First-principles data

Formula  System  Functional  Remark  Initial-state O 1s binding-energy shift caused by the defect (one atom 1.7 Å from the defect's centre) [eV]  Initial-state Hf 4f binding-energy shift caused by the defect (one atom 1.9 Å from the defect's centre) [eV]  Initial-state O 1s binding-energy shift caused by the defect (one atom 2.3 Å from the defect's centre, the lower in value of 2 sorts there) [eV]  Initial-state O 1s binding-energy shift caused by the defect (one atom 2.3 Å from the defect's centre, the higher in value of 2 sorts there) [eV]  Initial-state Hf 4f binding-energy shift caused by the defect (one atom 2.3 Å from the defect's centre) [eV]  Initial-state O 1s binding-energy shift caused by the defect (one atom 2.5 Å from the defect's centre) [eV]
(110) silicon with HfO2 over an interlayer of SiO2  O vacancy (charge +2; 4.8 Å into the amorphous HfO2 from the SiO2/HfO2 interface nearest the channel's upper face; nearest its centre are O at 1.7 Å, Hf at 1.9 Å and O at 2.3 Å) in a stack  PBEsol on HSE06 geometries  atoms' shifts narrowly missed their lab check; one small model of the interface; includes a wider rearrangement of the stack  0.08  0.52  0.41  0.59  0.33  0.49